CW (P-6m2), substrate-free layer, 0.71 nm thick, parallel to the (0001) plane, 5 atomic layers, W-terminated on both sides, T = 300 K, transport along [1-100] | PBEsol on rescaled r2SCAN geometries (remark: not checked against measurements) | conductance per unit width in the ballistic limit: 5.71 G₀/nm | ballistic conductance per unit area: 0.626 ×10¹⁵ S/m² | ballistic conductance per unit area relative to bulk: 2.06 | conductivity relative to bulk at the same constant relaxation time: 1.99
bare Cu(111), reaction Hf(NMe2)4 → C8H23HfN4* + H* (by C-H scission; Hf(NMe2)4 = tetrakis(dimethylamido)hafnium) at a full inhibitor layer of hexafluoroacetylacetone (enol) (bound by Hhfac → C5HO2F6* + ½ H2; 2.7 per nm²), 1.48 nm² cell | r2SCAN+rVV10 (remark: the inhibitors move aside, over an unknown barrier) | net Bader charge of the reacting Cu atom at the TS: 0.07 e | net Bader charge of the reacting C atom at the TS: 0.58 e | net Bader charge of the reacting H atom at the TS: -0.21 e
TiN(111), with a full layer of O in the places of the next N, and H on one O in three, C atom (in C2H8N, which has no bond to the surface; bonded to 3 H and N; one of 2 alike) of reacted HNMe2 (turned into C2H8N (with H from the slab, with no bond to the surface)), coverage 1.08 per nm² | r2SCAN ΔSCF on r2SCAN+rVV10 geometries (remark: not checked against measurements; an idealized termination; other products may be lower; the hole is probably overscreened in this small cell; a charge-transfer final state, so the main line may lie higher) | core-level C 1s binding-energy shift (relative to C bonded to 3 H and N in gaseous HNMe2, after adding the adsorbate-free surface's work function): -0.06 eV | final-state (screening) part of the C 1s shift (relative to C bonded to 3 H and N in gaseous HNMe2, after adding the adsorbate-free surface's work function): -1.81 eV
4H-SiC (P63mc) with Al on 1.56% of the Si sites (7.6×10²⁰ cm⁻³), periodic array of neutral dopants, site beside 4 C (hexagonal), at the undoped r2SCAN lattice, site symmetry 3m, no spin-orbit coupling | TASK on r2SCAN geometries (remark: the same calculation in HSE06 missed its lab check; another form is close in energy, and other methods may prefer it) | hole effective mass from the plasma frequency: 1.11 m₀ | unscreened Drude plasma energy: 0.970 eV
amorphous InGaZnO<sub>4</sub> generated with a cooling rate of 3 K/ps, O atom (bonded to 2 In, 1 Ga and 1 Zn; 3.20 Å from the defect) at interstitial H (charge -1; as H on metal; nearest metals In at 1.9 Å, Zn at 1.9 Å, Zn at 2.5 Å, In at 3.2 Å and In at 3.3 Å) | DFT (r2SCAN) (remark: such values missed their lab check; a learned potential made the glass; usually not the lowest form at this charge; includes a lasting rearrangement of the glass) | NQCC C_Q for ¹⁷O: 1.31 MHz | EFG tensor asymmetry: 0.34
3C-SiC (space group F-43m) with 0.926% of the C atoms replaced by As (4.5×10²⁰ cm⁻³), periodically doped with neutral impurities, r2SCAN cell parameters from before doping, excluding SOC | TASK on r2SCAN geometries (remark: not checked against measurements) | Fermi energy measured from the bottom of the conduction band: 0.297 eV
non-crystalline SiO<sub>2</sub> with 4.1 surface OH groups per square nanometer, tetrakis(tert-butoxo)hafnium adsorbed on a full inhibitor layer of butylphosphonic acid (bound by BuPO3H2 + OH* → PC4H10O3* + H2O; 3.4 per nm²), surface cell area 1.45 nm² | optB88-vdW//r2SCAN+rVV10 (remark: not checked against measurements; crowded by its periodic images; one patch of a glass that a learned potential made; the slab has a lower form) | energy change on adsorption of the intact molecule (negative if bound): -1.55 eV
wurtzite AlN (P63mc), Fe migration by the vacancy mechanism, path: the lowest for long-range travel within one plane, on Al's site, paired with a vacancy of Al, charge -3 | DFT (r2SCAN) (remark: a rival form or path lies close; the supercell may bias an open shell's anisotropy; not checked against measurements) | E<sub>m</sub>(ΔV/V<sub>0</sub> = -1.5%, hydrostatic strain): 2.207 eV | E<sub>m</sub>(ΔV/V<sub>0</sub> = +1.5%, hydrostatic strain): 2.323 eV | hopping barrier for (001) biaxial strain of -2%: 1.950 eV | hopping barrier for (001) biaxial strain of +2%: 2.584 eV | E<sub>m</sub> under [100] uniaxial stress at -1% strain (most favourable orientation): 2.111 eV | E<sub>m</sub> under [100] uniaxial stress at +1% strain (most favourable orientation): 2.276 eV